Calculated properties

surface decomposition of HN(CH$_{3}$)$_{2}$* to N(CH$_{3}$)$_{2}$* + H* on the Al termination of RuAl(100) by optB88-vdW//rev-vdW-DF2 (remark: not checked against measurements) => reaction energy (each species adsorbed separately) -0.22 eV
loss of one H atom from adsorbed CH$_{2}$CHCHCH$_{2}$ to the Ru(10$\bar{1}$5) surface, leaving CH$_{2}$CHCCH$_{2}$* and H* by optB88-vdW//rev-vdW-DF2 (remark: not checked against measurements) => reaction energy (each species adsorbed separately) 0.42 eV
reaction Mo((CH3)3CN)2(CH3NCH2)(N(CH3)2)* → Mo((CH3)3CN)2(N(CH3)2)* + CH3NCH2* on Si-terminated hexagonal MoSi2(10-11) by RPBE//rev-vdW-DF2 (remark: this method puts whole depositions too far uphill) => reaction energy (each species adsorbed separately) -1.45 eV
the reaction SiCl2OC(CH3)(CHC(CH3)(O))* → acac* + SiCl2* on Si-terminated PtSi(011) (axes b < a < c), acac: acetylacetonate by optB88-vdW//rev-vdW-DF2 (remark: not checked against measurements) => reaction energy (each species adsorbed separately) 0.85 eV
AlH(CH$_{3}$)Br* → Al(CH$_{3}$)Br* + H* on Al/Sc-terminated Al$_{3}$Sc(111) by optB88-vdW//rev-vdW-DF2 (remark: this method puts whole depositions too far uphill) => reaction energy (each species adsorbed separately) -0.37 eV
reaction MoCpCl2* → MoCpCl* + Cl* on Mo(110) by rev-vdW-DF2 (remark: this method puts whole depositions too far uphill) => reaction energy (each species adsorbed separately) -0.79 eV
the reaction NH2NH* → NH2* + NH* on Ir(211) by RPBE//rev-vdW-DF2 (remark: not checked against measurements) => reaction energy (each species adsorbed separately) -1.93 eV
otherwise H-passivated 4H-SiC(11$\bar{2}$0), reaction SiH2(g) → SiH2* (addition to dangling bonds; one Si atom bonds to the bare site) at a bare Si atom, C-H at a neighbouring site, 1.07 nm² periodic surface cell by ωB97M-V//r2SCAN+rVV10 (remark: not checked against measurements; a structure isn't fully relaxed) => reaction energy (from the separated reactants to the product) -2.51 eV
native copper oxide modeled as Cu$_{2}$O(100) with 5.6 bridging OH nm⁻², reaction [C2H5O]* + Hf(NMe2)4 → NMe2* + [C2H5O]Hf(NMe2)3 (Hf(NMe2)4 = tetrakis(dimethylamido)hafnium) at a full inhibitor layer of ethanol (bound by EtOH + OH* → C2H5O* + H2O; 5.6 per nm²), in-plane cell area 1.43 nm² by HSE06-D3(BJ)//r2SCAN+rVV10 (remark: not checked against measurements; in the adsorbed product the ligand only bridges to the surface) => reaction energy (from the separated reactants to the adsorbed products) 1.34 eV
the reaction SiF2CH3* → SiFCH3* + F* on Si-terminated CoSi2(111) by optB88-vdW//rev-vdW-DF2 (remark: not checked against measurements) => reaction energy (each species adsorbed separately) 0.36 eV
bare Cu(111), reaction [C4H10O3P]* + MoCl5 → Cl* + [C4H10O3P]MoCl4* at a full inhibitor layer of butylphosphonic acid (bound by BuPO3H2 → PC4H10O3* + ½ H2; 5.4 per nm²), less one molecule per cell,, 1.48 nm² cell by rev-vdW-DF2//r2SCAN+rVV10 (remark: not checked against measurements; the reference layer relaxed to a lower form) => reaction energy (from the separated reactants to the adsorbed products) 0.04 eV
CHC* → CH* + C* on Si-terminated Mo$_{3}$Si(110) by optB88-vdW//rev-vdW-DF2 (remark: not checked against measurements) => reaction energy (each species adsorbed separately) 0.89 eV
organosilicate glass (SiCOH) with one methyl group to each Si (modelled as Si22C22O33H66), reaction Si-CH3 + HF → Si-F + CH4 of one molecule with one Si-CH3 bond, at one 1.84 Å bond picked as typical, with the attacked Si bonded to 3 O and 1 C, and the leaving C to 3 H and 1 Si at angles of 110°, 111° and 112° to the bond by rev-vdW-DF2 on r2SCAN+rVV10 geometries (remark: the same calculation in r2SCAN+rVV10 missed its lab check on reaction energies; the glass is a bond-switching model) => reaction energy (from the free gas and the empty glass, with the by-product removed to the gas, negative if favourable) -1.50 eV
the reaction CH2CN* → CH2* + CN* on Si-terminated NiSi2(111) by optB88-vdW//rev-vdW-DF2 (remark: not checked against measurements) => reaction energy (each species adsorbed separately) 0.61 eV
model native oxide of W: a-WO$_{3}$, 4.1 OH nm⁻², reaction O-H* + MoO2Br2 → O-MoOBr2(OH)*, in-plane cell area 1.46 nm² by ωB97M-V//r2SCAN+rVV10 (remark: not checked against measurements; includes a surface proton's move; one patch of a glass that a learned potential made) => reaction energy (from the separated reactants to the adsorbed products, with the surface annealed) -0.51 eV
the reaction AlH3* → AlH2* + H* on W(110) by r2SCAN+rVV10//rev-vdW-DF2 (remark: this method puts whole depositions too far uphill) => reaction energy (each species adsorbed separately) -0.23 eV